Simulation summary

We ran HSE12+SOC on Ga3AuMg2 (space group Pmm2) and found that its calculated band gap is 0.00 eV.
We ran PET-MAD-S 1.6 (machine-learned potential) on W2IrRu (space group Cmmm) (remark: without LO-TO splitting) and found that its highest zone-center phonon frequency is 212 cm⁻¹.
We ran r2SCAN+D3(BJ) on Sc2AsPSe8 (space group C2) and found that its elastic Debye temperature is 225.1 K.
When PtFeSi2 (space group P4/mmm) is calculated with r²SCAN, the formation energy is -0.15 eV per atom.
We ran r²SCAN on SnGe2Si5 (space group R3m) and found that its volume is 22.4 Å³ per atom.
When K2GeMoN4 (space group I-4) is calculated with SOGGA, the mean electron effective mass is 1.12 electron masses.
We ran HSE on Ir2InAl (space group P4/mmm) and found that its density of states within about 0.2 eV of the Fermi level is 0.265 states/eV per atom, its mean Fermi velocity is 8.050 10⁵ m/s, its shear modulus (Hill average) is 99.22 GPa, its Young's modulus (Hill average) is 259.1 GPa, its elastic constant C11 is 394.2 GPa and its elastic constant C12 is 108.4 GPa.
When SnNaP (space group P63mc) is calculated with rev-vdW-DF2, the formation energy is -0.33 eV per atom.
We ran GGA-PBEsol on Al3As2Bi (space group P3m1) and found that its volume is 25.6 Å³ per atom.
We ran GGA-PBEsol on Ru2V (space group Immm) (biaxial ε∥ = -1.6%, (100) plane) and found that its volume is 13.1 Å³ per atom.
When MgAl2Se4 (space group R-3m) is calculated with r2SCAN+D3(BJ), the formation energy is -1.14 eV per atom.
When PdSrSb (space group P-6m2) is calculated with PET-OMAD-S (machine-learned potential), the elastic constant C44 is 25.32 GPa, the Poisson's ratio (Hill average) is 0.333, the longitudinal speed of sound in a polycrystal is 3.496 km/s, the transverse speed of sound in a polycrystal is 1.751 km/s and the elastic Debye temperature is 196.9 K.